DFT results

Compound; Symmetry; System; Method; Remark; Result
VN; P-6m2, no. 187; Au diffusing by the vacancy mechanism, substituting for V, as a complex with a vacant V site; PBEsol on r²SCAN geometries; "not checked against measurements; a structure wasn't relaxed in its final electronic state; activation energies built on it missed their lab check"; "barrier to migration parallel to the (001) plane 3.28 eV; upper bound on the 3D migration barrier 3.28 eV; highest saddle-point energy for solute jumps, relative to the most stable solute–vacancy pair 2.60 eV"
HfN; Fm-3m, no. 225; Ge diffusing by the vacancy mechanism, on the N sublattice, in a pair with one N vacancy; RPBE on r²SCAN geometries; "not checked against measurements; activation energies built on it missed their lab check"; "barrier to long-range 3D migration 3.41 eV; highest saddle-point energy for solute jumps, relative to the most stable solute–vacancy pair 3.41 eV"
TaN; P-62m, no. 189; Ge diffusing by the vacancy mechanism, on the Ta sublattice, in a pair with one Ta vacancy; r²SCAN; "not checked against measurements; a structure wasn't relaxed in its final electronic state; activation energies built on it missed their lab check"; "activation energy for migration in the [001] direction 4.00 eV; upper bound on the migration barrier within the (001) plane 5.39 eV; upper bound on the 3D migration barrier 5.63 eV; highest saddle-point energy for solute jumps, relative to the most stable solute–vacancy pair 1.17 eV"
diffusion of the interstitial N along the Σ5 (210)[001] symmetric tilt grain boundary in CsCl-type NiAl; -; -; r²SCAN; not checked against measurements; "migration barrier E_m, [001] direction 0.78 eV; migration barrier E_m, [1-20] direction 1.76 eV; lowest-direction migration energy relative to bulk 0.24 eV; migration barrier in the easiest direction minus the bulk's, plus the segregation energy -1.51 eV"